Q: What does scalar-relativistic r²SCAN give for an isolated pair of neutral Na and K atoms (lowest electronic state found, head-on collision, by centre-of-mass energy) (remark: not checked against measurements)?
A: The distance of closest approach (at 1 eV) is 2.199 Å, the distance of closest approach (at 3 eV) is 1.854 Å, the distance of closest approach (at 10 eV) is 1.504 Å, the distance of closest approach (at 30 eV) is 1.205 Å, the distance of closest approach (at 100 eV) is 0.856 Å and the distance of closest approach (at 300 eV) is 0.608 Å.

Task: estimate the rev-vdW-DF2 result for CH3CH2CH2C on the (0001) surface of ruthenium.
Answer: net Bader charge on the adsorbate -0.42 e, work function change on adsorption (one adsorbate per 1.02 nm²) -0.61 eV and highest harmonic wavenumber of the adsorbate 3016 cm-1

Task: estimate the RPBE on rescaled rev-vdW-DF2 geometries result for Al_Si in TiSi2(111) (C54 phase, Si termination, depth 3.1 Å) (axes a < b < c) (remark: the same calculation in rev-vdW-DF2 missed its lab check on pure metals; the clean surface is partly reconstructed).
Answer: substitution energy (Al taken from solid Al, Si returned to solid Si) 0.18 eV and segregation energy (from the like site 4.4 Å deep, negative if this site is favored) -0.10 eV

Q: What does harmonic transition-state theory on RPBE//rev-vdW-DF2 give for the reaction SiN(CH3)2* + H* → HN(CH3)2* + Si* on Mo/Si-terminated tetragonal MoSi2(110)?
A: The log10 of the forward rate constant in s⁻¹ (200 °C, per site at unit coverages) is -0.8, the log10 of the forward rate constant in s⁻¹ (300 °C, per site at unit coverages) is 1.7, the log10 of the forward rate constant in s⁻¹ (400 °C, per site at unit coverages) is 3.4 and the log10 of the backward rate constant in s⁻¹ (300 °C, per site at unit coverages) is -1.3.

Q: What does scalar-relativistic ωB97M-V give for the Ar–Hg pair (neutral atoms, isolated) (lowest electronic state found, head-on collision, by centre-of-mass energy) (remark: not checked against measurements)?
A: The distance of closest approach (at 1 eV) is 2.485 Å, the distance of closest approach (at 3 eV) is 2.134 Å, the distance of closest approach (at 10 eV) is 1.756 Å, the distance of closest approach (at 30 eV) is 1.439 Å, the distance of closest approach (at 100 eV) is 1.120 Å and the distance of closest approach (at 300 eV) is 0.864 Å.

Task: estimate the PBE0-D3(BJ) result for gaseous Ir(CH2CHCH2)(CO)3.
Answer: shortest Ir-C distance (centre to ligand) 1.900 Å, longest Ir-C distance (centre to ligand) 2.201 Å, intrinsic atomic orbital charge on the central Ir 0.83 e and Bader charge on the central Ir 0.59 e

Task: estimate the PBE0-D3(BJ) on r²SCAN+rVV10 geometries result for the reaction Al-N + H2 → Al-H + H-N of one molecule with one Al-N bond in AlN (amorphous) (at one 1.9 Å bond picked as typical, with the attacked Al bonded to 4 N, and the leaving N to 4 Al at angles of 112°, 116° and 121° to the bond) (remark: not checked against measurements; a learned potential made the glass; the search is unsure in glasses with a metal).
Answer: energy of the molecule beside the bond before it reacts (relative to the free gas and the empty glass) 0.98 eV

Task: estimate the DFT-HSE06 result for one added water molecule (whole or as two hydroxyls) in amorphous In-Ga oxide (In:Ga = 1:1) (remark: a learned potential made the glass; not checked against measurements, and a related check on crystals missed).
Answer: standard deviation over sites beside voids of the energy as two hydroxyls less that as the whole molecule 0.21 eV

Q: What does transition-state theory on r²SCAN+rVV10 give for the reaction Hf-O + H2O → Hf-OH + H-O of one molecule with one Hf-O bond in HfSiO4 (amorphous) (at one 2.24 Å bond picked as typical, with the attacked Hf bonded to 6 O, and the leaving O to 1 Si and 2 Hf at angles of 104° and 127° to the bond) (remark: not checked against measurements; a learned potential made the glass; other bonds change too; the search is unsure in glasses with a metal; includes the molecule's move from another atom, where it may react more easily; the attacked bond doesn't fully break; no tunnelling or back reaction)?
A: The log10 of the rate constant in s⁻¹ (once the molecule is beside the bond, 400 °C) is 4.3 and the log10 of the rate constant in s⁻¹ (once the molecule is beside the bond, 900 °C) is 7.6.

Q: What does DFT-r2SCAN give for the Σ9(114) symmetric [1-10] tilt boundary in face-centered cubic copper (remark: a lower structure may exist)?
A: The shortest Cu-Cu distance is 2.41 Å.

Q: What does RPBE + a Boltzmann size-effect model give for SrCu2Si2 (I4/mmm) (averaged over orientations, single crystal with fully diffuse surfaces) (remark: not checked against measurements; its bulk resistivity comes from a calculation that missed its lab check)?
A: The thin-film resistivity at 295 K (5 nm thick) is 23.1 μΩ cm, the thin-film resistivity at 295 K (10 nm thick) is 17.2 μΩ cm, the thin-film resistivity at 295 K (20 nm thick) is 13.9 μΩ cm and the thin-film resistivity at 295 K (50 nm thick) is 12.0 μΩ cm.

Task: estimate the DFT-r2SCAN result for a substitutional Pt impurity at the Hf site (PtHf) in HfZrO4 (Pc, #7) (net spin 1 μB at charge +1 and 0 μB at charge 0) (remark: such energies were too low in their lab check).
Answer: vertical emission energy if radiative (electron capture at charge +1) 3.15 eV

Q: What does B3LYP-D4/C-PCM give for the first transition state of Sc-N bond breaking in the aqueous etching of ScN by HF (modeled with the Sc(OH)2(H2O)-NHSc(OH)2(H2O) cluster) (3 further explicit waters, etchant at 1 mol/L, a path on which the metal first binds the new group; at this point: Sc-F forms)?
A: The Sc-N distance (bond to the leaving group) is 2.203 Å, the magnitude of the imaginary frequency is 93 cm-1, the Sc-F distance (forming bond) is 3.136 Å and the angle between the forming bond and the bond to the leaving group is 80 degrees.

Q: What does r²SCAN with HSE06 band edges give for a substitutional As impurity at the Mg site (AsMg) in normal spinel MgAl2O4 (with the pure elements as reservoirs) (remark: not checked against measurements)?
A: The formation energy with Fermi level in mid gap is 6.77 eV and the most stable charge with Fermi level in mid gap is 1 e.

Q: What does harmonic transition-state theory on RPBE//rev-vdW-DF2 give for the bond-breaking step that turns adsorbed HCN into adsorbed CH plus nitrogen adatom on Al/Rh-terminated RhAl(110)?
A: The log10 of the forward rate constant in s⁻¹ (200 °C) is -6.1, the log10 of the forward rate constant in s⁻¹ (300 °C) is -2.8, the log10 of the forward rate constant in s⁻¹ (400 °C) is -0.5, the log10 of the backward rate constant in s⁻¹ (300 °C, per site at unit coverages) is 5.2 and the log10 of the reaction probability per collision from the gas (300 °C) is -15.0.

Task: estimate the PBEsol (partly with r²SCAN force constants) + T-matrix and Boltzmann transport result for a substitutional Se impurity at the O site (SeO) in c-In2O3 (neutral, 1e20 defects/cm³) (remark: the same calculation in r2SCAN missed its lab check).
Answer: lattice thermal conductivity at 200 K 15.5 W/(m K), lattice thermal conductivity at 400 K 7.72 W/(m K) and lattice thermal conductivity at 600 K 5.41 W/(m K)

Task: estimate the r²SCAN+rVV10 result for one N2 molecule on free-standing monolayer 1H-MoS2 with one Mo vacancy (in its physisorption well).
Answer: largest displacement of an atom of the sheet 0.01 Å and net spin moment 0.00 μB

Q: What does LAK on r²SCAN geometries give for an O atom (bonded to 1 In, 2 Ga and 1 Zn; 3.18 Å from the defect) at an O vacancy holding one H (charge +1; as H on metal; the missing O was bonded to 2 In, 1 Ga and 1 Zn; nearest metals Zn at 1.8 Å, In at 2.0 Å, In at 2.1 Å, Ga at 2.8 Å and Ga at 3.5 Å) in amorphous In-Ga-Zn oxide (In:Ga:Zn = 3:1:2) (remark: such values missed their lab check; a learned potential made the glass; the sign means little, as η is near 1)?
A: The quadrupole coupling C_Q of ¹⁷O is 3.63 MHz.

Q: What does r²SCAN on r²SCAN+rVV10 geometries give for an F atom (bonded to Ge; accepting an H bond from O; one of 3 alike) of intact adsorbed GeF4 on hydroxylated α-cristobalite SiO2(101) (single silanols, 4.9 OH/nm²) (coverage 0.61 per nm²) (remark: at best metastable, as a reacted form is lower)?
A: The Bader charge of F (ground state) is -0.71 e, the Bader charge of F (with the core hole, counting its charge) is 0.03 e, the adsorbate's gain of Bader electrons with the core hole (which overstates the charge transfer) is 0.11 and the range of the initial-state F 1s shifts over the like atoms (highest less lowest) is 0.34 eV.

Task: estimate the ωB97M-V//PBE0-D3(BJ) result for the gas-phase reaction AlPhCl2 → AlCl2 + Ph (remark: not checked against measurements).
Answer: bond dissociation enthalpy at 298 K 401.8 kJ/mol, Gibbs energy of reaction at 298 K and 1 bar 347 kJ/mol, Gibbs energy of reaction at 500 K and 1 bar 308 kJ/mol and Gibbs energy of reaction at 700 K and 1 bar 270 kJ/mol

Task: estimate the PBE0-D3(BJ) result for the gas-phase reaction Ir(MeCp)(CO)2 → Ir(MeCp)(CO) + CO.
Answer: Ir-C distance to the leaving ligand in the reactant 1.843 Å, total Wiberg-Mayer bond order to the leaving ligand 1.13, relaxed force constant of the bond that breaks 439 N/m, Bader charge on the leaving ligand in the reactant -0.19 e and electronic dissociation energy to unrelaxed fragments 324 kJ/mol

Task: estimate the DFT-PBEsol result for a (001) superlattice of perovskite SrTiO3 and LaAlO3 (1 and 1 cation planes in turn, stress-free, space group P4bm) (remark: not checked against measurements).
Answer: lowest zone-center optical phonon (40-atom cell, no LO-TO splitting) 66 cm-1 and highest zone-center optical phonon (40-atom cell, no LO-TO splitting) 797 cm-1

Q: What does harmonic transition-state theory on r²SCAN+rVV10//rev-vdW-DF2 give for the reaction Cu(acac)2* → Cu(acac)* + acac* on Al-terminated θ-CuAl2(001) precovered with 1.6 acac per nm² (1.83 nm² cell, acac: acetylacetonate) (remark: the same calculation in rev-vdW-DF2 missed its lab check on clean surfaces' barriers; the surface itself rearranges; the layer rearranges into a higher form than its reference, and a lower one may exist; it may split as it lands; the barrier may be far too high, as the path may not begin at the reactant's lowest pose; the saddle has no imaginary mode on a rigid slab; may be too fast, as any rise to the separated fragments isn't counted)?
A: The log10 of the forward rate constant in s⁻¹ (200 °C) is 5.8, the log10 of the forward rate constant in s⁻¹ (300 °C) is 6.9 and the log10 of the forward rate constant in s⁻¹ (400 °C) is 7.7.

Q: What does RPBE//rev-vdW-DF2 give for the reaction Nb(CH3NCH2)(N(CH3)2)* → Nb(N(CH3)2)* + CH3NCH2* on Si-terminated NbSi2(10-12) (remark: the saddle has no imaginary mode on a rigid slab)?
A: The activation barrier from the adsorbed reactant is 1.04 eV.

Task: estimate the scalar-relativistic r²SCAN result for the Mn–Ta pair (neutral atoms, isolated) (lowest electronic state found, spin-unrestricted) (remark: spin-contaminated, so the true ground state's may differ).
Answer: net number of unpaired spins (1.2 Å apart) 0.00, net number of unpaired spins (1.8 Å apart) 0.00 and net number of unpaired spins (2 Å apart) 0.00

Task: estimate the r²SCAN+rVV10 result for a freestanding (101)-oriented monoclinic ZrO2 (P21/c) thin film with a thickness of 7 cation layers (bare) (remark: not checked against measurements).
Answer: surface stress along the cell's 5.23 Å edge (positive if tensile) 1.73 N/m, surface stress perpendicular to the cell's 5.23 Å edge (positive if tensile) -0.02 N/m and magnitude of the shear surface stress along the cell's 5.23 Å edge 1.19 N/m

Q: What does r²SCAN+rVV10//rev-vdW-DF2 give for the reaction Co(EtCp)* + O* → Co* + cyclo[C(CH2CH3)(O)CHCHCHCH]* on Co(0001) (remark: this method puts whole depositions too far uphill)?
A: The reaction energy (each species adsorbed separately) is 0.85 eV.

Q: What does r²SCAN on rescaled PBEsol geometries give for an unsupported 1.2-nm-thick nanosheet with (110) faces, made of CoAl (Pm-3m, #221) (6 atomic layers, with 8.9 O atoms/nm² adsorbed in an ordered layer on the top face, 300 K, current along [001]) (remark: not checked against measurements)?
A: The ballistic conductance per width is 10.5 G₀/nm, the ballistic conductance per cross-sectional area is 0.679 ×10¹⁵ S/m², the ratio to the bulk's ballistic conductance per area is 1.63, the ratio to the bulk's conductivity (at the same constant relaxation time) is 1.19 and the ratio to the clean film's ballistic conductance (along the same crystal direction) is 0.992.

Q: What does B2GP-PLYP-D3(BJ)//ωB97X-D3(BJ) give for the gas-phase ion-pair formation e⁻ + Al(C5Me5)Me → Al(C5Me5)⁺ + CH3⁻ + e⁻ (remark: not checked against measurements)?
A: The thermochemical threshold energy at 0 K is 8.09 eV.

Task: estimate the DLPNO-CCSD(T)/CBS//B3LYP-D4 plus ωB97M-V/SMD solvation result for the aqueous cleavage of the Si-H bond of SiH2(SiH3)-H (a cluster model of silicon) by HF2⁻ (3 further explicit waters, etchant at 1 mol/L, associative path) (remark: this method missed its lab check; the change with temperature is unreliable).
Answer: log10 of the Eyring rate per bond in s⁻¹ (80 °C, 1 mol/L of etchant) -0.5

Q: What does PBEsol ΔSCF on r²SCAN geometries give for an Al atom (bonded to 5 O at 1.74 to 2.14 Å; 5.4 Å into the amorphous Al2O3 from the electrode's outer plane) in a stack of TaN(001)/a-Al2O3/TaN(001) stack with 4.8 extra O atoms per nm² (remark: atoms' shifts narrowly missed their lab check; one small model of the interface; the stack has a lower, rebuilt form; the shift's zero is unsure by a few tenths of an eV; the frozen core made Al's shifts 12% off in test molecules)?
A: The core-level Al 2p binding-energy shift (relative to the mean line 3 to 5.5 Å from the metal in the amorphous Al2O3) is 0.53 eV, the initial-state part of the Al 2p shift (relative to the mean line 3 to 5.5 Å from the metal in the amorphous Al2O3) is 0.51 eV and the final-state (screening) part of the Al 2p shift (relative to the mean line 3 to 5.5 Å from the metal in the amorphous Al2O3) is 0.02 eV.

Task: estimate the HSE06 on r²SCAN+rVV10 geometries result for a van der Waals heterostructure of monolayer BN on polar monolayer Ga2Se3 (α-In2Se3 structure) (√7×√7 on √3×√3 cells, rotated by 11°, the polar layer strained to fit, the polar layer's dipole away from BN, which lies on its sixfold side) (remark: not checked against measurements).
Answer: calculated band gap 1.80 eV